## amorphous In-Ga-Zn oxide (In:Ga:Zn = 2:1:1), O atom (neighbours Zn at 1.86 Å (which has 3 O), In at 2.21 Å (6 O), In at 2.22 Å (5 O), In at 2.29 Å (5 O); 2.74 Å from the defect) at an O vacancy (charge +1; the missing O was bonded to 3 In and 1 Zn; nearest metals In at 2.0 Å, Zn at 2.1 Å, In at 2.3 Å, In at 2.3 Å and In at 3.7 Å)
HSE06 on r²SCAN geometries results
remark: not checked against measurements; a learned potential made the glass; it may ionize in a larger cell; this form is never the stable one in HSE06
¹⁷O isotropic hyperfine coupling constant: -83.0 MHz
smallest-magnitude principal component of the oxygen-17 hyperfine interaction: -73.0 MHz
intermediate-magnitude principal component of the oxygen-17 hyperfine interaction: -73.0 MHz
largest-magnitude principal value of the ¹⁷O hyperfine tensor: -103 MHz